DFT results

According to r2SCAN shifted to the HSE06 gap, CaH₂Br₂ in No. 2 has a refractive index (589 nm, 51° from c) of 1.73, a refractive index (589 nm, 41° from c) of 1.76 and a refractive index n at 37° from [010] (λ = 589 nm) of 1.80.
At the r2SCAN+rVV10 shifted to the HSE06 gap level, CdInBr₃ in No. 62 shows a refractive index n along [100] at λ = 589 nm of 2.35, a refractive index nb at 589 nm of 2.37 and a refractive index at 589 nm for light polarized along c of 2.34.
At the r2SCAN shifted to the HSE06 gap level, Sm₃CuSiS₇ in No. 173 shows a n⊥c (λ = 589 nm) of 2.75 and a refractive index at 589 nm for light polarized along c of 2.64.
According to r2SCAN+U shifted to the HSE06 gap, HgCr2(P2O7)2 in P-1 has a 589 nm refractive index along an indicatrix axis inclined at 20° to a of 1.77, a refractive index (589 nm, 30° from c) of 1.79 and a refractive index n at 26° from [010] (λ = 589 nm) of 1.82.
At the r2SCAN shifted to the HSE06 gap+SOC level, YBi(PO₄)₂ in No. 119 shows a n⊥c (λ = 589 nm) of 1.88 and a refractive index at 589 nm for light polarized along c of 1.97.
As measured, Bi2Te3 (phase not stated) has a refractive index of 9.2 (single crystal, in the basal plane, over 8-14 um wavelength). At the r2SCAN+rVV10 shifted to the HSE06 gap level, bismuth(III) telluride in No. 12 shows a 589 nm refractive index along an indicatrix axis inclined at 32° to a of 3.24, a refractive index nb at 589 nm of 6.59 and a refractive index (589 nm, 37° from c) of 6.62.
At the r2SCAN+rVV10 shifted to the HSE06 gap level, BiAl₂Se₄ in No. 126 shows a n⊥c (λ = 589 nm) of 3.08 and a refractive index at 589 nm for light polarized along c of 2.84.
At the r2SCAN+U shifted to the HSE06 gap level, MgNiP2O7 in P-1 shows a refractive index (589 nm, 26° from c) of 1.66, a refractive index n at 44° from [010] (λ = 589 nm) of 1.68 and a 589 nm refractive index along an indicatrix axis inclined at 32° to a of 1.69.
At the r2SCAN shifted to the HSE06 gap level, Yb₃AuO₆ in No. 2 shows a 589 nm refractive index along an indicatrix axis inclined at 35° to a of 1.98, a refractive index (589 nm, 24° from c) of 2.17 and a refractive index n at 14° from [010] (λ = 589 nm) of 2.25.
At the r2SCAN shifted to the HSE06 gap+SOC level, Na2PbP2O7 in P-1 shows a refractive index (589 nm, 23° from c) of 1.69, a 589 nm refractive index along an indicatrix axis inclined at 29° to a of 1.70 and a refractive index n at 44° from [010] (λ = 589 nm) of 1.71.
According to r2SCAN shifted to the HSE06 gap, Ba₃SrTa₂O₉ in No. 164 has a n⊥c (λ = 589 nm) of 2.04 and a refractive index at 589 nm for light polarized along c of 2.01.
At the r2SCAN shifted to the HSE06 gap level, lithium iron nitride in No. 72 shows a refractive index n along [100] at λ = 589 nm of 2.34, a refractive index nb at 589 nm of 2.34 and a refractive index at 589 nm for light polarized along c of 2.79.
In experiments on BiVO4 (phase not stated), the refractive index is 2.45 (at 670 nm, mean index) and the refractive index is 2.45 (single crystal, at 670 nm, mean refractive index). At the r2SCAN shifted to the HSE06 gap+SOC level, bismuth orthovanadate in No. 63 shows a refractive index n along [100] at λ = 589 nm of 2.30, a refractive index nb at 589 nm of 2.29 and a refractive index at 589 nm for light polarized along c of 2.39.
At the r2SCAN shifted to the HSE06 gap level, NaPr₃Ge₄O₁₃ in No. 2 shows a refractive index n at 31° from [010] (λ = 589 nm) of 1.83, a 589 nm refractive index along an indicatrix axis inclined at 27° to a of 1.86 and a refractive index (589 nm, 38° from c) of 1.87.
According to r2SCAN shifted to the HSE06 gap, CaBiF₅ in No. 14 has a 589 nm refractive index along an indicatrix axis inclined at 11° to a of 1.64, a refractive index nb at 589 nm of 1.68 and a refractive index (589 nm, 13° from c) of 1.68.
At the r2SCAN+rVV10 shifted to the HSE06 gap level, RuXeF₇ in No. 14 shows a 589 nm refractive index along an indicatrix axis inclined at 53° to a of 1.67, a refractive index (589 nm, 15° from c) of 1.77 and a refractive index nb at 589 nm of 1.85.
At the r2SCAN+U shifted to the HSE06 gap level, Cs4UBr7 in C2/m shows a refractive index n for 589 nm light polarised nearly normal to the b–c plane of 1.72, a refractive index (589 nm, 8° from c) of 1.73 and a refractive index nb at 589 nm of 1.74.
According to r2SCAN+rVV10 shifted to the HSE06 gap, C11H8N2 in Fdd2 has a refractive index n along [100] at λ = 589 nm of 1.85, a refractive index nb at 589 nm of 1.56 and a refractive index at 589 nm for light polarized along c of 2.34.
At the r2SCAN+U+rVV10 shifted to the HSE06 gap level, TlCa₂MnCl₈ in No. 10 shows a refractive index (589 nm, 30° from c) of 1.65, a 589 nm refractive index along an indicatrix axis inclined at 30° to a of 1.89 and a refractive index nb at 589 nm of 2.15.
At the r2SCAN+U shifted to the HSE06 gap level, LiPbCeBr₆ in No. 163 shows a n⊥c (λ = 589 nm) of 1.88 and a refractive index at 589 nm for light polarized along c of 1.87.
According to r2SCAN shifted to the HSE06 gap, TlLuP₂S₆ in No. 4 has a refractive index nb at 589 nm of 2.54, a 589 nm refractive index along an indicatrix axis inclined at 37° to a of 2.58 and a refractive index (589 nm, 41° from c) of 2.62.
At the r2SCAN+U shifted to the HSE06 gap level, KFe(HPO₃)₂ in No. 186 shows a n⊥c (λ = 589 nm) of 1.74 and a refractive index at 589 nm for light polarized along c of 1.66.
At the r2SCAN shifted to the HSE06 gap level, Ba2CoN2 in C2/m shows a refractive index nb at 589 nm of 2.35, a refractive index at 589 nm nearly normal to the ab plane of 2.77 and a 589 nm refractive index along an indicatrix axis inclined at 6° to a of 3.12.
At the r2SCAN shifted to the HSE06 gap level, RbNaHgF₆ in No. 149 shows a n⊥c (λ = 589 nm) of 1.74 and a refractive index at 589 nm for light polarized along c of 1.69.